DFT results

HfAl2F8 (space group C2/m), +1% biaxial strain in the (010) plane
functional: HSE
remark: doubtful
conduction-band effective mass: 5.37 m_e

Nb5C4N (space group R-3m)
functional: AM05
remark: doubtful: it includes the strain energy of another functional's geometry
formation energy per atom: -0.77 eV per atom

BaCa3S4 (space group Cmmm), chemically ordered, Cmmm
functional: HSE
volume per atom: 25.6 Å^3/atom

Ag2ZnSiS4 (space group Pc), [010] axis strained uniaxially by +1.5%
functional: r²SCAN
conduction-band effective mass: 0.22 m_e

Ta4VTi5 (space group P4/mmm), same cell size and shape as Ta4VMn5
functional: r²SCAN
nearest-neighbor distance averaged over all atoms: 2.594 Å
mean first-shell distance ⟨R⟩ for the Ti site: 2.692 Å

Zr8NiRuGa2 (space group P422)
functional: r²SCAN
bulk modulus: 115 GPa

CuZnAs (space group P6_3mc)
functional: GGA-PBEsol
a-axis lattice constant: 4.131 Å
lattice constant c: 7.123 Å
density ρ: 6.430 g/cc
nearest-neighbor distance averaged over all atoms: 2.410 Å

Cd2FeO3Cl (space group P4/nmm)
functional: r2SCAN+D3(BJ)
volume per atom: 13.8 Å^3/atom

Ga2AlNAs2 (space group P-3m1), same cell size and shape as In2AlNAs2
functional: WC
calculated bandgap energy: 0.00 eV

Ti3GaN2 (space group P6_3/mmc), under 10 GPa pressure
functional: r²SCAN
a-axis lattice constant: 2.950 Å
lattice constant c: 17.86 Å
density ρ: 5.952 g/cc
nearest-neighbor distance averaged over all atoms: 2.164 Å
min. Ga–1NN distance: 2.707 Å
maximum first-shell bond length around gallium: 2.950 Å

R-phase BiFeO3
functional: WC
net magnetization: 0.00 μB/atom
expt.: BiFeO3 (perovskite): saturation moment per atom 0.01 μB (in a saturating field, 5 K, weak ferromagnetism of canted antiferromagnet, epitaxial film, SQUID magnetometry)

In4Bi (space group P-3m1)
functional: r²SCAN
volume per atom: 27.9 Å^3/atom

Sc3CoGa3Ge2 (space group P-62m)
functional: MACE-MPA-0 (machine-learned potential)
bulk modulus: 99 GPa

Li2MgHgN2 (space group R3m)
functional: mTASK
mh* (harmonic average over directions): 0.462 m_e

CoPt6Al (space group P4/mmm)
functional: EAM (force field)
bulk modulus: 260 GPa

SrIrRhO6 (space group P-31m)
functional: r²SCAN
average DOS within approximately ±0.4 eV of the Fermi level: 0.640 states/eV per atom
spin polarisation of the electronic states near the Fermi level: 7.26 %
maximum site-projected spin moment: 0.508 μB

Sc3ZrPt2 (space group P4/mmm)
functional: GGA-PBEsol
elastic stiffness constant C33: 130.9 GPa
elastic stiffness constant C44: 60.12 GPa
VRH Poisson's ratio: 0.313
polycrystalline P-wave velocity: 4.381 km s⁻¹
aggregate shear-wave velocity VS: 2.285 km s⁻¹
θD from the mean sound velocity: 285.5 K

C7H3F2As (space group P2_1/m)
functional: rVV10
volume per atom: 13.1 Å^3/atom

VS2H (space group R3m), [1-100] axis strained uniaxially by +3%
functional: r²SCAN
remark: doubtful
conduction-band effective mass: 1.10 m_e

C4H8N2S2 (space group C2/c)
functional: evGW0@PBEsol
calculated lowest direct bandgap: 6.352 eV

Co3Si (space group Fm-3m)
functional: PBEsol+DMFT
maximum long-time d-shell magnetic moment in the paramagnetic phase: 1.625 μB
largest instantaneous d-electron local moment: 1.857 μB
quasiparticle mass enhancement: 5.150

HfH2Se2 (space group C2/m)
functional: r²SCAN
remark: doubtful: it includes the strain energy of another functional's geometry
formation energy per atom: -0.93 eV per atom

Zn4GeSTe4 (space group I4mm)
functional: GGA-PBEsol
volume per atom: 23.0 Å^3/atom

K4CdZnSn2 (space group C2/m), C2/m ordered phase, 33% dissimilar pairs
functional: r²SCAN
density ρ: 3.237 g/cc
nearest-neighbor distance averaged over all atoms: 3.183 Å
a-axis lattice constant: 15.24 Å
b lattice parameter: 10.88 Å
lattice constant c: 10.63 Å
angle β between the conventional lattice vectors a and c: 93.94 °